Computed values

| crystal | case | method | remark | back-bond strength as mean ICOHP before modification, W–W bonds that stay intact at surface W bonding to 1 added F [eV] | mean ICOHP per intact W–W back bond in the modified surface, surface W carrying 1 added F [eV] |
|---|---|---|---|---|---|
| initially unpassivated tungsten (110) surface with fluorine adsorbed to an areal density of 10.6 atoms/nm² | in-plane supercell area: 0.85 nm2 | r2SCAN+rVV10 | from a provisional projection | -2.60 | -2.58 |